Crystal & System & Functional & Remark & ΔE$_a$ vs Pd self-diffusion, vacancy hop (barrier difference − binding) [eV] \\
\hline
Pd-site Mg in amorphous Pd$_{80}$Si$_{20}$ & unweighted average over sites & RPBE on r2SCAN geometries & the same calculation in r2SCAN missed its lab check; a learned potential made the glass; some hops differ from the host atom's; only 1 site gave a value; sites were chosen for an easy hop of the host's atom & -0.16 \\
Pt on Pd's site in amorphous Pd80Si20 & mean over sites & RPBE on r2SCAN geometries & the same calculation in r2SCAN missed its lab check; a learned potential made the glass; sites were chosen for an easy hop of the host's atom & 0.09 \\